Simulation summary

compound, space group, system, method, remark, result
Cu4I3Cl, P-43m, "neutral Cl vacancy, 32-atom cell, from the pure elements", DFT (r2SCAN), doubtful, E_form 2.78 eV
tetragonal Ti4WRu3, P4/mmm, "point defect Ta_Ti (8-fold site), 1 in 16", DFT (r2SCAN), -, substitutional energy 0.47 eV
tetragonal ordered Mg0.2Hg0.8S0.2Te0.8, I-4m2, -, DFT-PBEsol, without LO-TO splitting, top zone-centre optical mode 266 cm^-1
Fe2MnSnN, P4/mmm, "Ga substituting for Sn, 12.5% Ga", vdW-DF, -, net spin magnetic moment per cell 32.34 μ_B; largest single-site spin moment (m_max) 1.990 μ_B